Computed values

At the DFT-HSE06 level, interstitial H in monoclinic HfO2 (P21/c) (charge +1) shows a nearest-neighbor H–O distance of 0.97 Å, a bond-stretching force constant k between H and its nearest O neighbor of 42.8 eV/Å², a distance between H and its 2nd closest neighboring O atom of 1.90 Å, a k$_{stretch}$(H–O) for the 2nd closest O atom to H of -1.0 eV/Å², a separation between hydrogen and its 3rd closest neighbouring oxygen atom of 2.27 Å and a spring constant for stretching between hydrogen and the 3rd closest oxygen atom of -0.6 eV/Å².

At the DFT-r2SCAN level, a H atom occupying an O lattice site (HO) in wurtzite beryllium oxide (P6$_3$mc, hexagonal) (q = -1, H displaced from the lattice site on relaxation, similar to a vacancy–interstitial complex) shows a distance r(H–O) to the 3rd–4th nearest O (counting atoms neighbouring H or its initial position) of 2.03 Å, a stretching constant k(H–O) for the 3rd–4th nearest O among atoms neighboring H or its starting site of 4.5 eV/Å², a hydrogen–oxygen separation for the 5th closest O in the combined coordination environment of H and its unrelaxed site of 2.14 Å, a stretching constant k(H–O) for the 5th nearest O among atoms neighboring H or its starting site of 3.4 eV/Å², a hydrogen–beryllium separation for the 4th closest Be in the combined coordination environment of H and its unrelaxed site of 2.91 Å and a stretching constant k(H–Be) for the 4th nearest Be among atoms neighboring H or its starting site of 0.2 eV/Å².